{"formula": "surface reaction C5H5* → cyclo[CCHCHCHCH]* + H* over W(110)", "xc": "RPBE//rev-vdW-DF2", "remark": "not checked against measurements", "reaction energy with each species adsorbed separately [eV]": -0.27}
{"formula": "the gas-phase dissociation NCl2Br → NClBr + Cl", "xc": "PBE0-D3(BJ)//ωB97X-D3(BJ)", "remark": "not checked against measurements", "dissociation energy at 0 K [eV]": 1.43}